Simulation summary

HSE gives Bi on In's site in InAl3P4 [P-43m] (an ordered alloy, with the pure elements as reservoirs) (remark: not checked against measurements) a midgap formation energy of 2.38 eV, an energetically most favorable charge state, Fermi level halfway between VBM and CBM of 1 e, an E_form at the VBM (q = +2) of 0.46 eV, an E_form at the VBM (q = +1) of 1.18 eV and an E_form at the VBM (q = 0) of 2.43 eV.
rev-vdW-DF2 with HSE06 band edges predicts that interstitial Au in α-quartz GeO2 [P3121] (with the pure elements as reservoirs) (remark: a lower state may be missing; not checked against measurements) has a midgap formation energy of 1.96 eV and an energetically most favorable charge state, Fermi level halfway between VBM and CBM of 1 e.
rev-vdW-DF2 with HSE06 band edges predicts that cadmium incorporated on the zinc sublattice in ordered Mg0.5Zn0.5Se [#115] (an ordered alloy, with the pure elements as reservoirs) (remark: not checked against measurements) has a midgap formation energy of 0.30 eV and an energetically most favorable charge state, Fermi level halfway between VBM and CBM of 0.00 e.
rev-vdW-DF2 with HSE06 band edges predicts that rhodium incorporated on the hafnium sublattice in ordered Hf0.5Zr0.5O2 [#4] (an ordered alloy, with the pure elements as reservoirs) (remark: not checked against measurements) has a midgap formation energy of 9.07 eV and an energetically most favorable charge state, Fermi level halfway between VBM and CBM of -1 e.
rev-vdW-DF2 with HSE06 band edges gives calcium incorporated on the yttrium sublattice in orthorhombic yttrium(III) fluoride [#62] (with the pure elements as reservoirs) (remark: not checked against measurements) a midgap formation energy of 2.04 eV and an energetically most favorable charge state, Fermi level halfway between VBM and CBM of -1 e.
rev-vdW-DF2 with HSE06 band edges gives interstitial phosphorus in antiferroelectric lead(II) zirconate (with the pure elements as reservoirs) (remark: a lower state may be missing; not checked against measurements) a midgap formation energy of 1.65 eV and an energetically most favorable charge state, Fermi level halfway between VBM and CBM of 3 e.
r2SCAN with HSE06 band edges predicts that interstitial manganese in tetraboron carbide [#8] (with the pure elements as reservoirs) (remark: a lower state may be missing; not checked against measurements) has a midgap formation energy of 4.06 eV and an energetically most favorable charge state, Fermi level halfway between VBM and CBM of 0.00 e.
HSE gives iodine incorporated on the phosphorus sublattice in ordered Ga0.25Al0.75P [#215] (an ordered alloy, with the pure elements as reservoirs) (remark: not checked against measurements) a midgap formation energy of 1.98 eV, an energetically most favorable charge state, Fermi level halfway between VBM and CBM of 2 e, an E_form at the VBM (q = +2) of -0.32 eV and an E_form at the VBM (q = 0) of 3.32 eV.
HSE gives Be on In's site in In3AlAs4 [P-43m] (an ordered alloy, with the pure elements as reservoirs) (remark: not checked against measurements) a midgap formation energy of 0.65 eV, an energetically most favorable charge state, Fermi level halfway between VBM and CBM of -1 e and an E_form at the VBM (q = -1) of 1.17 eV.
r2SCAN with HSE06 band edges gives barium incorporated on the gallium sublattice in zincblende gallium monophosphide (with the pure elements as reservoirs) (remark: not converged with the cell's size; not checked against measurements) a midgap formation energy of 2.32 eV and an energetically most favorable charge state, Fermi level halfway between VBM and CBM of -1 e.
r2SCAN with HSE06 band edges predicts that indium incorporated on the aluminum sublattice in luzonite-type Ga0.75Al0.25As (an ordered alloy, with the pure elements as reservoirs) (remark: not checked against measurements) has a midgap formation energy of 0.64 eV and an energetically most favorable charge state, Fermi level halfway between VBM and CBM of 0.00 e.
r2SCAN with HSE06 band edges predicts that interstitial tungsten in cubic lanthanum sesquioxide [#206] (with the pure elements as reservoirs) (remark: a lower state may be missing; not checked against measurements) has a midgap formation energy of 2.65 eV and an energetically most favorable charge state, Fermi level halfway between VBM and CBM of 3 e.
r2SCAN+rVV10 with HSE06 band edges gives tellurium incorporated on the selenium sublattice in orthorhombic diantimony triselenide (on the 4c site with 3 Sb neighbours at a mean 2.87 Å, with the pure elements as reservoirs) (remark: not checked against measurements) a midgap formation energy of 0.44 eV and an energetically most favorable charge state, Fermi level halfway between VBM and CBM of 0.00 e.
r2SCAN+rVV10 with HSE06 band edges predicts that carbon incorporated on the antimony sublattice in ordered AlSb0.75As0.25 [#215] (an ordered alloy, with the pure elements as reservoirs) (remark: not checked against measurements) has a midgap formation energy of 1.58 eV and an energetically most favorable charge state, Fermi level halfway between VBM and CBM of -1 e.
r2SCAN with HSE06 band edges gives molybdenum incorporated on the carbon sublattice in silicon carbodiimide nitride [#41] (with the pure elements as reservoirs) (remark: not converged with the cell's size; not checked against measurements) a midgap formation energy of 3.19 eV and an energetically most favorable charge state, Fermi level halfway between VBM and CBM of 0.00 e.
HSE gives zirconium incorporated on the gallium sublattice in ordered Ga0.75Al0.25P [#215] (an ordered alloy, with the pure elements as reservoirs) (remark: a hybrid suits this metal reservoir poorly; not checked against measurements) a midgap formation energy of 0.64 eV, an energetically most favorable charge state, Fermi level halfway between VBM and CBM of 1 e, an E_form at the VBM (q = +1) of -0.50 eV, an E_form at the VBM (q = 0) of 0.90 eV and an E_form at the VBM (q = -1) of 3.11 eV.
HSE predicts that interstitial silver in ordered GeSe0.75S0.25 [#2] (an ordered alloy, with the pure elements as reservoirs) (remark: a lower state may be missing; not checked against measurements) has a midgap formation energy of 1.13 eV, an energetically most favorable charge state, Fermi level halfway between VBM and CBM of 1 e, an E_form at the VBM (q = +1) of 0.40 eV and an E_form at the VBM (q = -1) of 2.44 eV.
r2SCAN+rVV10 with HSE06 band edges predicts that cobalt incorporated on the antimony sublattice in BiSbTe3 [#10] (an ordered alloy, with the pure elements as reservoirs) (remark: an unsure finite-size correction; not checked against measurements) has a midgap formation energy of 0.84 eV and an energetically most favorable charge state, Fermi level halfway between VBM and CBM of -1 e.
HSE predicts that gallium incorporated on the aluminum sublattice in ordered In0.5Al0.5P [#115] (with the pure elements as reservoirs) (remark: not checked against measurements) has a midgap formation energy of 0.48 eV, an energetically most favorable charge state, Fermi level halfway between VBM and CBM of 0.00 e and an E_form at the VBM (q = 0) of 0.48 eV.
rev-vdW-DF2 with HSE06 band edges predicts that calcium incorporated on the gallium sublattice in ordered Ga0.875Al0.125As [#216] (an ordered alloy, on the 24g site with 4 As neighbours at a mean 2.46 Å, with the pure elements as reservoirs) (remark: not checked against measurements) has a midgap formation energy of 0.42 eV and an energetically most favorable charge state, Fermi level halfway between VBM and CBM of -1 e.
HSE predicts that interstitial hydrogen in stibnite diantimony trisulfide [#62] (with the pure elements as reservoirs) (remark: a lower state may be missing; not checked against measurements) has a midgap formation energy of 0.15 eV, an energetically most favorable charge state, Fermi level halfway between VBM and CBM of 1 e, an E_form at the VBM (q = +1) of -0.77 eV and an E_form at the VBM (q = -1) of 1.86 eV.
r2SCAN with HSE06 band edges gives Ca on Ti's site in tetragonal BaTiO3 [P4mm] (with the pure elements as reservoirs) (remark: the perfect host is probably unstable at 0 K; not checked against measurements) a midgap formation energy of 3.63 eV and an energetically most favorable charge state, Fermi level halfway between VBM and CBM of -2 e.
r2SCAN+rVV10 with HSE06 band edges gives erbium incorporated on the molybdenum sublattice in 3R-moly disulfide [#160] (with the pure elements as reservoirs) (remark: the guest's 4f shell is frozen; not checked against measurements) a midgap formation energy of 0.23 eV and an energetically most favorable charge state, Fermi level halfway between VBM and CBM of -1 e.
HSE predicts that silver incorporated on the silicon sublattice in zircon (ZrSiO4) (with the pure elements as reservoirs) (remark: not checked against measurements) has a midgap formation energy of 11.41 eV, an energetically most favorable charge state, Fermi level halfway between VBM and CBM of -2 e, an E_form at the VBM (q = +2) of 10.52 eV, an E_form at the VBM (q = +1) of 11.82 eV, an E_form at the VBM (q = -1) of 15.08 eV and an E_form at the VBM (q = -2) of 17.87 eV.
HSE predicts that gold incorporated on the lead sublattice in galena (lead monosulfide) (with the pure elements as reservoirs) (remark: not checked against measurements) has a midgap formation energy of 1.38 eV, an energetically most favorable charge state, Fermi level halfway between VBM and CBM of -1 e and an E_form at the VBM (q = -1) of 1.78 eV.
rev-vdW-DF2 with HSE06 band edges predicts that phosphorus incorporated on the aluminum sublattice in normal spinel magnesium aluminium oxide (with the pure elements as reservoirs) (remark: not checked against measurements) has a midgap formation energy of 4.85 eV and an energetically most favorable charge state, Fermi level halfway between VBM and CBM of 2 e.
HSE predicts that lead incorporated on the boron sublattice in cubic boron monoarsenide [#216] (with the pure elements as reservoirs) (remark: not checked against measurements) has a midgap formation energy of 4.89 eV, an energetically most favorable charge state, Fermi level halfway between VBM and CBM of 1 e, an E_form at the VBM (q = +1) of 3.98 eV and an E_form at the VBM (q = 0) of 5.63 eV.
HSE predicts that potassium incorporated on the hafnium sublattice in 1T-hafnium(IV) sulfide [#164] (with the pure elements as reservoirs) (remark: a hybrid suits this metal reservoir poorly; not checked against measurements) has a midgap formation energy of 6.53 eV, an energetically most favorable charge state, Fermi level halfway between VBM and CBM of -1 e, an E_form at the VBM (q = +1) of 5.98 eV and an E_form at the VBM (q = -1) of 7.46 eV.
r2SCAN with HSE06 band edges predicts that interstitial Cl in MgZn7Se8 [F-43m] (an ordered alloy, with the pure elements as reservoirs) (remark: a lower state may be missing; not checked against measurements) has a midgap formation energy of 1.29 eV and an energetically most favorable charge state, Fermi level halfway between VBM and CBM of 1 e.
r2SCAN+rVV10 with HSE06 band edges predicts that interstitial nitrogen in rhombohedral dibismuth tritelluride (with the pure elements as reservoirs) (remark: a lower state may be missing; not checked against measurements) has a midgap formation energy of 2.54 eV and an energetically most favorable charge state, Fermi level halfway between VBM and CBM of -1 e.
HSE predicts that carbon incorporated on the zinc sublattice in ordered Mg0.5Zn0.5O [#26] (an ordered alloy, with the pure elements as reservoirs) (remark: not checked against measurements) has a midgap formation energy of 2.73 eV, an energetically most favorable charge state, Fermi level halfway between VBM and CBM of 2 e and an E_form at the VBM (q = +2) of -1.14 eV.
HSE predicts that vanadium incorporated on the boron sublattice in Al7BN8 [#8] (an ordered alloy, with the pure elements as reservoirs) (remark: a hybrid suits this metal reservoir poorly; not checked against measurements) has a midgap formation energy of -1.71 eV, an energetically most favorable charge state, Fermi level halfway between VBM and CBM of 0.00 e, an E_form at the VBM (q = +2) of -4.65 eV, an E_form at the VBM (q = +1) of -3.59 eV, an E_form at the VBM (q = 0) of -1.71 eV and an E_form at the VBM (q = -1) of 2.29 eV.